{"formula": "CdZn3S3Te", "sg": "R3m", "xc": "PBEsol", "theoretical widest gap near the Fermi level [eV]": 0.947, "theoretical gap between filled and empty levels [eV]": 0.947}
{"formula": "Mo2VSe6 (molybdenum vanadium selenide)", "sg": "Cm", "xc": "vdW-DF-C09", "remark": "doubtful: it includes the strain energy of another functional's geometry", "formation energy [eV/atom]": -0.67}
{"formula": "In3GaS4 (indium gallium sulfide)", "sg": "Cm", "xc": "r2SCAN+D3(BJ)", "mean distance from Ga to its 4 nearest neighbours [Å]": 2.430, "mean distance from In to its 4 nearest neighbours [Å]": 2.567}
{"formula": "In3Al5PAs7", "sg": "Pm", "case": "neutral As antisite on the In site (As_In) (site 2 of 3), 32-atom supercell, referenced to the pure elements", "xc": "MACE-MPA-0 (machine-learned potential)", "formation energy [eV]": 1.32}